r²SCAN run on orthorhombic ordered Ba0.75Ca0.25 [Pmm2, orthorhombic] finished: calculated electronic band gap = 0.0 eV
HSE06 run on monoclinic Ga2In2PSbN2 [Pm, monoclinic] finished: calculated electronic band gap = 0.0 eV
BLYP run on tetragonal CdMgGe2As4 [I-4, tetragonal], +2% axial strain along [100] at fixed cross-section (remark: doubtful: the gap is so narrow that the bands may be crossed or inverted) finished: calculated electronic band gap = 0.1 eV
TASK run on orthorhombic ZnSn3SeTe3 [Amm2, orthorhombic] finished: calculated electronic band gap = 0.5 eV